With DFT-r2SCAN, we obtain for the point defect S_B (10-fold site) in B3Mo5 (space group Fmmm) (sublattice concentration 1/12) a DOS within ~0.4 eV of E_F of 0.532 states/eV per atom. Calculations on tantalum disulfide (space group R-3m) with optB88-vdW yield a DOS within ~0.4 eV of E_F of 0.460 states/eV per atom. With LAK, we obtain for GaPd2Y3 (space group P4/mmm) a DOS within ~0.4 eV of E_F of 0.530 states/eV per atom. Calculations on Cu substituting for Au (site 1 of 3) in Ba3Au4 (space group R-3) (1 in 16) with DFT-HSE06 yield a DOS within ~0.4 eV of E_F of 0.504 states/eV per atom. With v2-sregTM, we obtain for Au4Ba3Pd4 (space group I-42m) (remark: doubtful: the average over energy may be far from the value at the Fermi level itself, and can even change the other way) a DOS within ~0.4 eV of E_F of 0.259 states/eV per atom. With TPSS, we obtain for Ta2Ru3Co3 (space group P4mm) a DOS within ~0.4 eV of E_F of 1.094 states/eV per atom. With HSE03, we obtain for the neutral point defect Au_Pd (next to 2 Au and 10 Pd) in Au2Pd7 (space group P-31m) (27-site supercell) a DOS within ~0.4 eV of E_F of 1.041 states/eV per atom. With DFT-PBEsol, we obtain for the neutral point defect V_Sc (next to 5 Bi and 1 Te) in Bi4Sc5Te (space group I4/m) (30-site supercell) a DOS within ~0.4 eV of E_F of 0.298 states/eV per atom.